DFT results

an O vacancy near the interface of Al2O3 on As-terminated GaAs(001) (4.7 Å into the amorphous Al2O3 from interface 1, the upper As-terminated (001) face of GaAs against Al2O3, at a site bonded to 2 Al, Fermi level at the VBM of GaAs, against O2 molecules) was studied in HISS (remark: one site in one model; a lower structure may be missing; not checked against measurements), where its formation energy of the defect with charge q = +2 equals 6.55 eV. SiH3 adsorbed on Si-terminated CoSi2(111) precovered with 9.0 Cl per nm² (1.12 nm² cell) was studied in optB88-vdW//rev-vdW-DF2 (remark: the same calculation in rev-vdW-DF2 missed its lab check on clean surfaces; the layer rearranges into a higher form than its reference, and a lower one may exist; may include a further rebuilding of the surface), where its formation energy with SiH4(g) and H2(g) as reference states equals 0.67 eV and its ΔΔE_ads vs. clean surface (positive = weaker binding) equals 1.48 eV. CH3N(CH2)CH2CH2N(CH3)CH3 adsorbed on Al-terminated NiAl(100) was studied in rev-vdW-DF2 (remark: this method missed its lab check), where its energy of formation from CH4(g), NH3(g) and H2(g) equals 3.86 eV. HCOO adsorbed on Ir(211) precovered with 1.6 (EtCp) per nm² (1.82 nm² cell) was studied in RPBE//rev-vdW-DF2 (remark: the same calculation in rev-vdW-DF2 missed its lab check on clean surfaces), where its energy of formation from H2O(g), CH4(g) and H2(g) equals 1.28 eV. Within r2SCAN+rVV10//rev-vdW-DF2, Al(CH3)2 adsorbed on Al-terminated RuAl(100) precovered with 2.5 Me-amd per nm² (1.61 nm² cell, Me-amd: N,N'-dimethylacetamidinate) (remark: the same calculation in rev-vdW-DF2 missed its lab check on clean surfaces) is found to have a formation energy relative to Al(s), CH4(g) and H2(g) of 0.93 eV. Within rev-vdW-DF2, OOH adsorbed on Ru(0001) precovered with 11.8 O per nm² (1.02 nm² cell) (remark: this method missed its lab check on clean surfaces; an adsorbed state may be short-lived) is found to have a formation energy with H2O(g) and H2(g) as reference states of 3.39 eV. Within optB88-vdW//rev-vdW-DF2, adsorbed MoI on the Mo–Si-terminated t-MoSi2(110) surface (t = tetragonal) (remark: the same calculation in rev-vdW-DF2 missed its lab check) is found to have a formation energy relative to Mo(s), HI(g) and H2(g) of -0.56 eV. Within r2SCAN meta-GGA, In interstitial near the amorphous Al2O3/amorphous InGa3Zn2O8 interface (3.8 Å into the amorphous InGa3Zn2O8 from interface 1, bonded to 5 O at charge +3, Fermi level at the VBM of amorphous InGa3Zn2O8, against tetragonal In) (remark: one site in one model; includes a wider rearrangement of the stack; the defect moves or rebonds away from this site; not converged with the cell's size; not checked against measurements) is found to have a formation energy of the defect with charge q = +3 of -4.71 eV. Within r2SCAN+rVV10//rev-vdW-DF2, Pt(CH3C(O)CHC(CH2)O)(acac) adsorbed on Pt(111) (acac: acetylacetonate) (remark: the same calculation in rev-vdW-DF2 missed its lab check) is found to have a reaction energy to form it from solid platinum and gaseous CH4, H2O and H2 of 10.58 eV. Within HSE06 hybrid DFT, interstitial O near the interface of amorphous HfO2 on amorphous InGaZnO4 (1.1 Å into the amorphous InGaZnO4 from interface 1, bonded to 1 Hf + 1 O + 1 Zn at charge +2, bonded to 2 In + 1 Zn at charge -2, Fermi level at the VBM of amorphous InGaZnO4, against O2 molecules) (remark: one site in one model; includes a wider rearrangement of the stack; the defect moves or rebonds away from this site; not converged with the cell's size; not checked against measurements) is found to have a formation energy of the defect with charge q = +2 of -1.75 eV, a formation energy of the defect with charge q = -1 of 1.98 eV and a formation energy of the defect with charge q = -2 of 3.75 eV. HfCpCl adsorbed on Si-terminated HfSi(210) (axes b < c < a) was studied in RPBE//rev-vdW-DF2 (remark: the same calculation in rev-vdW-DF2 missed its lab check), where its reaction energy to form it from solid hafnium and gaseous CH4, HCl and H2 equals 3.46 eV. HCO on F/Rh(111) at an F precoverage of 11.9 atoms/nm² (1.01 nm² cell) was studied in r2SCAN+rVV10//rev-vdW-DF2 (remark: the same calculation in rev-vdW-DF2 missed its lab check on clean surfaces; an adsorbed state may be short-lived; the slab's lower magnetic state isn't used), where its energy of formation from CH4(g), H2O(g) and H2(g) equals 2.16 eV and its ΔΔE_ads vs. clean surface (positive = weaker binding) equals 0.88 eV. adsorbed RhCl on RhAl(110) (mixed Al/Rh termination, Cl precoverage 4.0 nm⁻²) (1.01 nm² cell) was studied in rev-vdW-DF2 (remark: this method missed its lab check on clean surfaces), where its formation energy relative to Rh(s), HCl(g) and H2(g) equals 0.01 eV and its ΔΔE_ads vs. clean surface (positive = weaker binding) equals 0.16 eV. Within HSE06 hybrid DFT, C_i near the SiO2/4H-SiC(1-100) interface (0.6 Å into the amorphous SiO2 from interface 2, bonded to 1 O + 1 Si at charge +2, bonded to 3 Si at charge -2, Fermi level at the VBM of 4H-SiC, against graphite) (remark: one site in one model; includes a wider rearrangement of the stack; not checked against measurements) is found to have a formation energy of the defect with charge q = -1 of 7.25 eV. CH2CCHNCH on the Al/Cu-terminated (101) facet of the θ phase of CuAl2 was studied in RPBE//rev-vdW-DF2 (remark: the same calculation in rev-vdW-DF2 missed its lab check), where its energy of formation from CH4(g), NH3(g) and H2(g) equals 7.12 eV. Zr(CH3)2Cp adsorbed on Al-terminated D023-ZrAl3(110) was studied in RPBE//rev-vdW-DF2 (remark: the same calculation in rev-vdW-DF2 missed its lab check), where its formation energy relative to Zr(s), CH4(g) and H2(g) equals 6.38 eV. a SiHCl2 adsorbate on Si-terminated NiSi2(111) bearing 15.6 Ni atoms nm⁻² (1.15 nm² cell) was studied in rev-vdW-DF2 (remark: this method missed its lab check on clean surfaces), where its energy of formation from HCl(g), SiH4(g) and H2(g) equals -3.35 eV and its ΔΔE_ads vs. clean surface (positive = weaker binding) equals -0.93 eV. oxygen vacancy (V_O) in the vicinity of the HfO2/GaAs(110) interface (0.8 Å into the amorphous HfO2 from interface 1, the upper (110) face of GaAs against HfO2, at a site bonded to 1 Ga + 2 Hf, Fermi level at the VBM of GaAs, against O2 molecules) was studied in HISS (remark: one site in one model; not converged with the cell's size; not checked against measurements), where its formation energy of the defect with charge q = -1 equals 6.81 eV and its formation energy of the defect with charge q = -2 equals 8.05 eV. F on O's site in amorphous Ga-Zn oxide (Ga:Zn = 2:1) (at an O site originally bonded to Ga at 1.82 Å, Ga at 1.95 Å, Zn at 1.98 Å, Fermi level at the conduction band minimum, against ½F2 and ½O2) was studied in r2SCAN meta-GGA (remark: a learned potential made the glass; not checked against measurements; one site in one model; includes a lasting rearrangement of the glass), where its formation energy at charge -1 equals 0.35 eV. Within HISS, interstitial H near the interfaces of ZrO2 on an interfacial SiO2 layer on Si(001) (0.7 Å into the amorphous SiO2 from interface 2, the first interface of SiO2 with ZrO2, bonded to 1 O at charge +1, bonded to 1 Zr at charge -1, Fermi level at the VBM of Si, against H2 molecules) (remark: one site in one model; not checked against measurements) is found to have a formation energy of the defect with charge q = +1 of -0.68 eV. SiH3SiHSiH3_ad on the Si termination of tetragonal WSi2(112) already bearing O adatoms at an areal density of 12.9 nm⁻² (1.24 nm² cell) was studied in RPBE//rev-vdW-DF2 (remark: the same calculation in rev-vdW-DF2 missed its lab check on clean surfaces; the surface itself rearranges; may include a further rebuilding of the surface), where its formation energy with SiH4(g) and H2(g) as reference states equals 0.66 eV and its ΔΔE_ads vs. clean surface (positive = weaker binding) equals 0.98 eV. interstitial H close to the interface of HfO2 on the In-terminated (001) surface of InAs (6.2 Å into the InAs from interface 1, the upper cation-terminated (001) face of InAs against HfO2, bonded to 1 As at charge +1, bonded to 1 In at charge -1, Fermi level at the VBM of InAs, against H2 molecules) was studied in HISS (remark: one site in one model; its depth differs with its charge; not checked against measurements), where its formation energy of the defect with charge q = -1 equals 2.44 eV. Within r2SCAN meta-GGA, Zn on Hf's site near the interface of amorphous HfO2 on amorphous InGa3Zn2O8 (1.3 Å into the amorphous HfO2 from interface 2, at a site bonded to 6 O, Fermi level at the VBM of amorphous InGa3Zn2O8, against hcp Zn and hcp Hf) (remark: one site in one model; not checked against measurements) is found to have a formation energy of the defect with charge q = 0 of 9.63 eV and a formation energy of the defect with charge q = -1 of 10.06 eV. a Si vacancy near the interface of HfSiO4 on Si(001) (8.6 Å into the Si from interface 1, the upper (001) face of Si against HfSiO4, at a site bonded to 4 Si, Fermi level at the VBM of Si, against Si) was studied in HISS (remark: one site in one model; the defect moves or rebonds away from this site; not converged with the cell's size; not checked against measurements), where its formation energy of the defect with charge q = -1 equals 5.51 eV. Within HSE06 hybrid DFT, a V_Ge center in the near-interface region of SiO2-on-Si0.75Ge0.25(110) with Si0.75Ge0.25 strained in plane to Si (2.9 Å into the Si0.75Ge0.25 from interface 1, at a site bonded to 1 Ge + 3 Si, Fermi level at the VBM of Si0.75Ge0.25, against Ge) (remark: one site in one model; not converged with the cell's size; not checked against measurements) is found to have a formation energy of the defect with charge q = 0 of 3.54 eV. SiH2Cl adsorbed on Si-terminated Mo3Si(110) precovered with 14.8 F per nm² (1.35 nm² cell) was studied in RPBE//rev-vdW-DF2 (remark: the same calculation in rev-vdW-DF2 missed its lab check on clean surfaces; the surface itself rearranges; the layer rearranges into a lower form than its reference; the layer has a lower arrangement that the search missed; may include a further rebuilding of the surface), where its energy of formation from SiH4(g), HCl(g) and H2(g) equals 0.52 eV and its ΔΔE_ads vs. clean surface (positive = weaker binding) equals 1.87 eV. Co(tmeda)(C2H4)Cl adsorbed on Co(0001) (tmeda: tetramethylethylenediamine) was studied in RPBE//rev-vdW-DF2 (remark: the same calculation in rev-vdW-DF2 missed its lab check; a bond is so stretched that an adsorbate may be little more than its pieces; some starts fell apart, so it may be short-lived), where its formation energy w.r.t. Co(s) + CH4(g) + NH3(g) + HCl(g) + H2(g) equals 9.95 eV. Within HSE06 hybrid DFT, interstitial H near the interface of HfO2 on Ge(001) (0.5 Å into the Ge from interface 2, the lower (001) face of Ge against HfO2, bonded to 1 O at charge +1, bonded to 1 O at charge -1, Fermi level at the VBM of Ge, against H2 molecules) (remark: one site in one model; not checked against measurements) is found to have a formation energy of the defect with charge q = 0 of 1.80 eV. Within r2SCAN meta-GGA, the oxygen vacancy (V_O) close to the interface of indium-terminated InAs(001) with Al2O3 (4.5 Å into the amorphous Al2O3 from interface 2, the lower cation-terminated (001) face of InAs against Al2O3, at a site bonded to 3 Al, Fermi level at the VBM of InAs, against O2 molecules) (remark: one site in one model; includes a wider rearrangement of the stack; a nearby site is lower; a lower state of another sort isn't counted; a lower structure may be missing; not checked against measurements) is found to have a formation energy of the defect with charge q = +2 of 3.64 eV. Within r2SCAN+rVV10//rev-vdW-DF2, SiH2I on Si-terminated C54 TiSi2(111) with preadsorbed N(CH3)2 (3.7 nm⁻²) (1.36 nm² cell) (remark: the same calculation in rev-vdW-DF2 missed its lab check on clean surfaces) is found to have an energy of formation from SiH4(g), HI(g) and H2(g) of -1.09 eV and a ΔΔE_ads vs. clean surface (positive = weaker binding) of 0.38 eV. a Ge vacancy near the interface of SiO2 on relaxed Si0.25Ge0.75(001) (4.7 Å into the Si0.25Ge0.75 from interface 2, at a site bonded to 3 Ge + 1 Si, Fermi level at the VBM of Si0.25Ge0.75, against Ge) was studied in r2SCAN meta-GGA (remark: one site in one model; includes a wider rearrangement of the stack; not converged with the cell's size; a broken-symmetry spin state; not checked against measurements), where its formation energy of the defect with charge q = -2 equals 3.47 eV. W substituting for Hf near the interface of amorphous HfO2 on single-layer WS2 (2.8 Å into the amorphous HfO2 from interface 1, at a site bonded to 6 O, Fermi level at the VBM of monolayer WS2, against bcc W and hcp Hf) was studied in r2SCAN+rVV10 (remark: one site in one model; not converged with the cell's size; not checked against measurements), where its formation energy of the defect with charge q = +2 equals 1.99 eV and its formation energy of the defect with charge q = +1 equals 3.82 eV.